Formula, Space group, System, Method, Remark, Debye temperature derived from elastic moduli [K], experimental value
orthorhombic InGaPAs, Pmm2, -, LDA, -, 317.4, -
monoclinic Y2GeSiO7, Cm, -, PBE, -, 486.3, -
orthorhombic Ga3P2As, Imm2, -, PET-OMat-S+D3(BJ) (machine-learned potential), -, 381.9, -
6H-SiC, P6_3mc, -, GFN1-xTB (tight binding), -, 996.9, "Debye temperature = 1200 K (6H, 300 K)"
MgCl2, Pnnm, -, PBEsol, -, 359.2, -
rhombohedral AlBN2, R3m, -, LDA, -, 1092, -
hexagonal tantalum arsenide TaAs, P6_3mc, -, SevenNet-l3i5 (machine-learned potential), -, 221.5, -
hexagonal hafnium nitride HfN, P6_3/mmc, -, SevenNet-0 (machine-learned potential), -, 435.4, "HfN (B1, Fm-3m): Debye temperature = 421 K (calorimetric, computed per mole of metal atoms only, low-temperature specific heat)"
cubic calcium zinc oxide Ca3ZnO4, Pm-3m, -, MACE-MPA-0 (machine-learned potential), -, 589.0, -
monoclinic In6N5P, Cm, -, PET-OMat-S (machine-learned potential), -, 339.5, -
tetragonal MgIn3 intermetallic, P4/mmm, "input structure: Cmmm, No. 65", PBE, -, 149.3, -
tetragonal gallium aluminum phosphide Ga2AlP3, I-4m2, same cell size and shape as Ga2AlAs3, PBEsol, -, 436.0, -
Si4GeSn3, Cmm2, -, PET-OMAD-S (machine-learned potential), -, 290.1, -
AlGaPN, Pm, -, PBEsol, doubtful, 561.1, -
orthorhombic In3BP2As2, Pmm2, -, PET-OMAD-S (machine-learned potential), -, 297.3, -
orthorhombic niobium hafnium oxide NbHfO4, Cmmm, -, PBE, -, 495.8, -
orthorhombic CaCl2, Pnnm, -, PBEsol, -, 258.1, -
rhombohedral magnesium mercury sulfide MgHgS2, R3m, -, PBEsol, -, 211.5, -
orthorhombic yttrium scandium indium nitride YSc2In2N5, Immm, -, PBE, -, 590.5, -
hexagonal gallium nitride GaN, P6_3/mmc, -, PET-OMat-S (machine-learned potential), -, 527.1, GaN (P63mc): Debye temperature = 600 K (298 K)
Ga2AlSbAs2, I-4m2, -, PBEsol, -, 311.0, -
bct Sn, I4/mmm, -, PBEsol, -, 147.4, "Sn (white, I41/amd): Debye temperature = 195 K (calorimetric, low-temperature limit)"
4H-Si, P63/mmc, -, LDA, -, 636.4, Si (phase not stated): Debye temperature = 645 K (low-temperature value)
monoclinic CdFeSSe, Cm, -, SevenNet-l3i5 (machine-learned potential), doubtful, 181.0, -
cubic Fe, Fm-3m, -, SCAN, doubtful, 737.3, "Fe (α, Im-3m): Debye temperature = 470 K"
Zn2SeTe, P3m1, -, PBEsol+D3, -, 241.1, -
6H-ZnSe, -, initial space group P63mc, PBEsol, -, 273.8, "ZnSe (F-43m): Debye temperature = 271.7 K (calorimetric, extrapolated to 0 K)"
cubic Co, Fm-3m, -, PBEsol, -, 538.4, Debye temperature = 410 K (cubic)
trigonal cesium thallium iodide CsTlI2, P-3m1, -, PBEsol, -, 89.84, -
rhombohedral In5PAs4, R3m, -, SevenNet-0+D3(BJ) (machine-learned potential), -, 214.9, -
BAl3P2As2, Pmm2, -, GFN1-xTB (tight binding), -, 424.8, -
In3PAs2, Pmm2, -, GFN1-xTB (tight binding), -, 195.9, -